Simulation summary

WBr₅ + PH₃ → W(PH₂)Br₄ + HBr protolysis transition state in the gas phase, doublet PES by ωB97X-D3(BJ) => length of the developing hydrogen–bromine bond 1.54 Å, Mayer bond order between the bond-forming H and Br atoms 0.69
the transition state of the gas-phase addition RuOF4 + HBr → Ru(OH)BrF4, triplet path by ωB97X-D3(BJ) (remark: spin-contaminated) => distance between the H and Br atoms of the bond being broken 1.58 Å, MBO of the breaking H–Br bond 0.65, length of the developing ruthenium–bromine bond 2.57 Å, Mayer bond order between the bond-forming Ru and Br atoms 0.71, length of the developing hydrogen–oxygen bond 1.43 Å, Mayer bond order between the bond-forming H and O atoms 0.25